Simulation summary

Formula & Symmetry & Method & Result \\
\hline
monoclinic C20H12MnN2O4 & C2/c & r2SCAN+rVV10 & H–C nearest-neighbor distance 1.08 Å; C–O nearest-neighbor distance 1.26 Å; N–C nearest-neighbor distance 1.33 Å; minimum C–C interatomic distance 1.36 Å; Mn–O nearest-neighbor distance 2.09 Å \\
Tl2MnZr2Se6 & C2/m & r2SCAN+rVV10 & Zr–Se nearest-neighbor distance 2.69 Å; Mn–Se nearest-neighbor distance 2.71 Å; Tl–Se nearest-neighbor distance 3.22 Å \\
tetragonal TeClF3 & P41 & r2SCAN+rVV10 & Te–F nearest-neighbor distance 1.86 Å; Te–Cl nearest-neighbor distance 2.31 Å \\
orthorhombic intermetallic MgZr2Co2 & Immm & r2SCAN meta-GGA & minimum Co–Co interatomic distance 2.21 Å; Zr–Co nearest-neighbor distance 2.63 Å; Mg–Co nearest-neighbor distance 2.66 Å \\
Sc2CS & R-3m & r2SCAN meta-GGA & Sc–C nearest-neighbor distance 2.34 Å; Sc–S nearest-neighbor distance 2.64 Å \\
AgBi2Se4 & C2/m & r2SCAN+rVV10 & Ag–Se nearest-neighbor distance 2.67 Å; Bi–Se nearest-neighbor distance 2.81 Å \\
orthorhombic intermetallic HfTaNb14 & Cmmm & r2SCAN meta-GGA & minimum Nb–Nb interatomic distance 2.78 Å; Hf–Nb nearest-neighbor distance 2.89 Å; Ta–Nb nearest-neighbor distance 2.89 Å \\
Si2NCl5 & P21/c & r2SCAN+rVV10 & Si–N nearest-neighbor distance 1.70 Å; Si–Cl nearest-neighbor distance 2.02 Å \\
monoclinic magnesium rhodium germanide Mg2Rh2Ge3 & C2/m & r2SCAN meta-GGA & Rh–Ge nearest-neighbor distance 2.46 Å; Mg–Rh nearest-neighbor distance 2.69 Å \\
orthorhombic intermetallic ScZr4 & Imma & r2SCAN meta-GGA & minimum Zr–Zr interatomic distance 2.86 Å; Sc–Zr nearest-neighbor distance 3.16 Å \\
tetragonal barium palladium tin germanide Ba2Pd3Sn4Ge & P-4m2 & r2SCAN meta-GGA & Pd–Sn nearest-neighbor distance 2.70 Å; Sn–Ge nearest-neighbor distance 2.79 Å; Ba–Sn nearest-neighbor distance 3.60 Å \\
TlCu2MnTe4 & I-42m & r2SCAN+rVV10 & Cu–Te nearest-neighbor distance 2.56 Å; Mn–Te nearest-neighbor distance 2.67 Å; Tl–Te nearest-neighbor distance 2.88 Å \\
triclinic Ca3Y9Al18CrSiO48 & P1 & r2SCAN+U & Si–O nearest-neighbor distance 1.63 Å; Al–O nearest-neighbor distance 1.74 Å; Cr–O nearest-neighbor distance 1.80 Å; Y–O nearest-neighbor distance 2.27 Å; Ca–O nearest-neighbor distance 2.31 Å \\
Zr3Rh2Si3 & Cmcm & r2SCAN meta-GGA & Rh–Si nearest-neighbor distance 2.37 Å; Zr–Si nearest-neighbor distance 2.74 Å \\
magnesiotaaffeite-2N'2S (Mg3BeAl8O16) & - & r2SCAN meta-GGA & Be–O nearest-neighbor distance 1.56 Å; Al–O nearest-neighbor distance 1.87 Å; Mg–O nearest-neighbor distance 1.90 Å \\
cubic intermetallic SrLa3Fe & Pm-3m & r2SCAN meta-GGA & La–Fe nearest-neighbor distance 2.84 Å; Sr–La nearest-neighbor distance 4.02 Å \\
tetragonal intermetallic NbIr3Al2 & P4/mmm & r2SCAN meta-GGA & Ir–Al nearest-neighbor distance 2.57 Å; Nb–Ir nearest-neighbor distance 2.82 Å \\
triclinic C12H14MoO3Si & P-1 & r2SCAN+rVV10 & H–C nearest-neighbor distance 1.08 Å; C–O nearest-neighbor distance 1.16 Å; minimum C–C interatomic distance 1.40 Å; Si–C nearest-neighbor distance 1.86 Å; Mo–C nearest-neighbor distance 1.95 Å \\
rhombohedral scandium zirconium titanium nitride Sc3Zr3TiN8 & R-3m & r2SCAN meta-GGA & Ti–N nearest-neighbor distance 2.09 Å; Zr–N nearest-neighbor distance 2.23 Å; Sc–N nearest-neighbor distance 2.24 Å \\
CaIr4As12 & Im-3 & r2SCAN meta-GGA & Ir–As nearest-neighbor distance 2.47 Å; Ca–As nearest-neighbor distance 3.22 Å \\
orthorhombic intermetallic Cu5AgZn6 & Cmmm & r2SCAN meta-GGA & Cu–Zn nearest-neighbor distance 2.53 Å; Ag–Zn nearest-neighbor distance 2.65 Å \\
NbAl2 & Cmcm & r2SCAN meta-GGA & minimum Al–Al interatomic distance 2.71 Å; Nb–Al nearest-neighbor distance 2.71 Å \\
monoclinic rubidium silver uranium sulfide Rb2Ag2US4 & C2/m & r2SCAN+rVV10 & Ag–S nearest-neighbor distance 2.51 Å; U–S nearest-neighbor distance 2.72 Å; Rb–S nearest-neighbor distance 3.35 Å \\
La3RhSi2 & Pnma & r2SCAN meta-GGA & Rh–Si nearest-neighbor distance 2.61 Å; La–Rh nearest-neighbor distance 2.88 Å; La–Si nearest-neighbor distance 3.03 Å \\